Calculated properties

At the MACE-MPA-0 (machine-learned potential) level, Sn substituting for Pb (next to 3 S and 3 Se) in Pb5S2Se2Te in Cm (1 in 15) shows a ΔE_sub of 0.31 eV. At the r²SCAN+SOC level, Hf incorporated on the Ca sublattice (HfCa) (site 1 of 3) in Y3Ca5S8 in R-3m, no. 166 (1 in 10) (remark: doubtful) shows a ΔE_sub of 2.81 eV. At the vdW-DF2 level, W incorporated on the Mo sublattice (WMo) in PdMoTi2 in P4/mmm, no. 123 (1 in 8) (remark: doubtful: it includes the strain energy of another functional's geometry) shows a ΔE_sub of 0.28 eV. According to r²SCAN, Li substituting for Cd in CdHg2STe2 in Cm (1 in 6) has a ΔE_sub of -0.33 eV.